Calculated properties

wurtzite ZnO(101̄0), initially bare, with O replaced by 2 F at 0.7 per nm², recoil ejection of Zn from the surface, out-of-plane outward kick to Zn, surface bonds 2 Zn-O and 2 Zn-F, 1.36 Å below the highest atom, 1.34 nm² cell, T 0 K / r2SCAN+rVV10 on r2SCAN geometries (remark: not checked against measurements) / ΔE for removal of neutral Zn to infinity (all atoms frozen): 7.87 eV
α-quartz SiO2(10-10) with 7.6 vicinal silanols per nm², recoil ejection of Si(OH) from the surface, Si(OH) recoiling as a unit along the outward normal, bound to the surface by 3 Si–O bonds, its Si initially 1.35 Å below the uppermost atom, 1.31 nm² supercell at 0 K / HSE06 on r2SCAN geometries (remark: not checked against measurements) / E_removal (neutral Si(OH) to infinite separation, unrelaxed): 16.29 eV
reconstructed clean m-HfO₂(001) surface, subsequently with O exchanged for 2 Cl (2.8 per nm²), recoil ejection of HfCl from the surface, outward-normal kick to the whole HfCl group incl. shared ligands, 4 Hf-O, 1 Hf-Cl and 1 Cl-Hf bonds to the surface, Hf 3.39 Å below the highest atom, 1.06 nm² cell, 0 K / DFT-r2SCAN (remark: not checked against measurements) / E_removal (neutral HfCl to infinite separation, unrelaxed): 20.96 eV
GaN(0001) with 0.75 ML Cl (three per four top-layer Ga atoms), recoil ejection of Cl from the surface, Cl knocked outward at 0° to the surface normal, no atom higher, 1 Cl-Ga bond to the substrate, 1.05 nm² supercell at 0 K / RPBE on r2SCAN geometries (remark: not checked against measurements) / ΔE for removal of neutral Cl to infinity (all atoms frozen): 3.72 eV